DFT results

GGA-PBEsol run on Hf2Ti2C3N [R-3m], neutral Vac_N center, supercell size: 32 atoms finished: D(E) averaged from about 0.4 eV below to about 0.4 eV above EF = 0.246 states/eV per atom
MS-PBEl run on VPd9Sn2 [P4/mmm], Si_Sn center, 1/4 substitution finished: D(E) averaged from about 0.4 eV below to about 0.4 eV above EF = 0.529 states/eV per atom, spin polarisation in the vicinity of the Fermi level = 24.01 %, largest local magnetic moment (spin contribution) = 1.505 μB